Computed values

Q: What does HSE06-D3(BJ)//r2SCAN+rVV10 give for the reaction AlH3* → Al vacancy + AlH3(g) at a top Al atom (originally bonded to 6 F) on α-AlF3(01-12) at its sixfold site (1.92 nm² cell) (remark: not checked against measurements)?
A: The desorption energy (E_des) of the etch product is 4.23 eV.

Q: What does RPBE//r2SCAN+rVV10 give for the reaction Co(CH3COO)2* + 2 H* (on O) → Co vacancy holding 2 H + Co(CH3COO)2(g) at a top Co atom (originally bonded to 5 O) on clean CoO(100) surface (cell area 1.42 nm²) (remark: not checked against measurements; a structure isn't fully relaxed; another spin state is close in energy)?
A: The desorption energy (E_des) of the etch product is 1.04 eV.

Q: What does RPBE//r2SCAN+rVV10 give for the reaction La(NH2)* + 2 Cl* → La vacancy + LaCl2(NH2)(g) at a top La atom (originally bonded to 8 Cl) on LaCl3(10-10) surface (cell area 1.96 nm²) (remark: not checked against measurements)?
A: The desorption energy (E_des) of the etch product is 2.35 eV.

Task: estimate the r2SCAN+rVV10 result for the reaction La(tfac)* + 2 F* → La vacancy + LaF2(tfac)(g) (tfac = trifluoroacetylacetonate) at a top La atom (originally bonded to 9 F) on LaF3(0001) surface (cell area 1.33 nm²) (remark: not checked against measurements).
Answer: desorption energy (E_des) of the etch product 6.10 eV